Calculated properties

According to r²SCAN+rVV10, the (011) surface plane of YbLaSe3 (Cmcm) (Se termination above Se, Se and La2Yb2) has an isotropic surface stress f (tensile positive) of 0.9 N/m.
According to r2SCAN, the (10-11) surface plane of CrPdO2 delafossite (a half layer of Pd termination above O) has an isotropic surface stress f (tensile positive) of 1.4 N/m.
At the r2SCAN level, the (100) surface of Ti3AuH3 (Pm-3n) (ending in half a plane of TiH over Ti2AuH2) shows an isotropic surface stress f (tensile positive) of 1.5 N/m.
At the r2SCAN level, the (010) surface of Zr8Co2IrCu (C222) (ending in half a plane of Zr over 2 Zr) shows an isotropic surface stress f (tensile positive) of 0.7 N/m.
According to r2SCAN, the (001) surface of FeAsS (P21/c) (ending in As over S) has an isotropic surface stress f (tensile positive) of -0.3 N/m.
At the r2SCAN level, the (010) surface plane of Rh5RuY6 (Cmmm) (Y2Rh2 termination above Y2RuRh) shows an isotropic surface stress f (tensile positive) of 1.9 N/m.
According to r²SCAN+rVV10, the (001) surface plane of LaSb2 (Cmce) (Sb termination above La) has an isotropic surface stress f (tensile positive) of 0.0 N/m.
According to r2SCAN, the (010) surface plane of Ga4NiCa (Cmcm) (a half layer of Ga termination above Ga) has an isotropic surface stress f (tensile positive) of 0.0 N/m.
According to r2SCAN, the (100) surface of Li2Sr3 (P42/mnm) (ending in half a plane of Sr over 2 Li) has an isotropic surface stress f (tensile positive) of 0.1 N/m.
At the r2SCAN level, the (010) surface plane of Ta2BaO6 (Pbam) (a half layer of Ba termination above O) shows an isotropic surface stress f (tensile positive) of -0.6 N/m.
According to r2SCAN, the (001) surface plane of Sn6NiHo2 (Cmmm) (a half layer of Ho2Sn2 termination above NiSn4) has an isotropic surface stress f (tensile positive) of 0.7 N/m.
At the r2SCAN level, the (100) surface plane of Ag4Mg2Ba (I4/mmm) (2 Ag termination above BaMg2) shows an isotropic surface stress f (tensile positive) of 0.2 N/m.
At the r2SCAN level, the (010) surface plane of Pd2Sb (Cmc2_1) (Sb termination above Pd and Pd) shows an isotropic surface stress f (tensile positive) of 0.2 N/m.
According to r²SCAN+rVV10, the (110) surface plane of PtRb2I6 (Fm-3m) (2 I termination above Rb2PtI2) has an isotropic surface stress f (tensile positive) of 0.0 N/m.
At the r2SCAN level, the (01-12) surface plane of Pb8InRb5 (R-3m) (Rb (out of RbPb) termination above Pb (out of RbPb) and Rb) shows an isotropic surface stress f (tensile positive) of 0.2 N/m.
At the r2SCAN level, the (111) surface plane of CrB (Cmcm) (B termination above Cr) shows an isotropic surface stress f (tensile positive) of 2.9 N/m.
According to r²SCAN+rVV10, the (001) surface plane of Sr3Si2As4 (C2/c) (Si termination above As) has an isotropic surface stress f (tensile positive) of 0.6 N/m.
At the r2SCAN level, the (0001) surface of BiRuSbO6 (P-31c) (ending in half a plane of Bi over 3 O) shows an isotropic surface stress f (tensile positive) of -0.5 N/m.
According to r2SCAN, the (041) surface plane of ReGdB4 (Pbam) (2 B termination above GdReB2) has an isotropic surface stress f (tensile positive) of 3.0 N/m.
At the r2SCAN level, the (100) surface of GdNiAl2 (Cmcm) (ending in GdNiAl2 over GdNiAl2) shows an isotropic surface stress f (tensile positive) of 1.8 N/m.
According to r²SCAN+U, the (011) surface of Sr2CoTeO6 (P21/c) (ending in half a plane of Co over O) has an isotropic surface stress f (tensile positive) of -0.6 N/m.
At the r²SCAN+rVV10 level, the (100) surface of AgGaSe2 (Pmn21) (ending in AgGaSe2 over AgGaSe2) shows an isotropic surface stress f (tensile positive) of 1.0 N/m.
At the r²SCAN+rVV10 level, the (10-14) surface of TlSmSe2 (R-3m) (ending in Se over TlSm) (remark: 4f levels left out) shows an isotropic surface stress f (tensile positive) of 0.4 N/m.
According to r2SCAN, the (100) surface of Zr2Co2In (P4/mbm) (ending in Zr over Co) has an isotropic surface stress f (tensile positive) of 1.2 N/m.
According to r²SCAN+rVV10, the (40-1) surface of monoclinic NbTe2 (C2/m) (ending in Te over Te, Te, Nb and Nb) has an isotropic surface stress f (tensile positive) of 0.5 N/m.
At the r2SCAN level, the (101) surface of CrFe6Ge (P4/mmm) (ending in half a plane of CrGe over 2 Fe) shows an isotropic surface stress f (tensile positive) of 1.8 N/m.
At the r2SCAN level, the (001) surface plane of o-Mo9Se11 (3 Se termination above 3 Mo) shows an isotropic surface stress f (tensile positive) of 0.3 N/m.
According to r2SCAN, the (100) surface plane of InPd3Ba3 (Cmcm) (InPd3Ba3 termination above InPd3Ba3) has an isotropic surface stress f (tensile positive) of 0.8 N/m.
According to r2SCAN, the (102) surface plane of ZnCdS2 (I-42d) (S termination above Cd2Zn2S2) has an isotropic surface stress f (tensile positive) of 0.1 N/m.
According to r2SCAN, the (001) surface plane of W2As3 (C2/m) (WAs termination above As) has an isotropic surface stress f (tensile positive) of 2.2 N/m.
According to r2SCAN, the (001) surface plane of AgBa2TeO6 (I4/m) (a half layer of Ba termination above O) has an isotropic surface stress f (tensile positive) of -0.3 N/m.
At the r2SCAN level, the (0001) surface plane of SnCuLa (P6_3/mmc) (a half layer of La termination above CuSn) shows an isotropic surface stress f (tensile positive) of 0.2 N/m.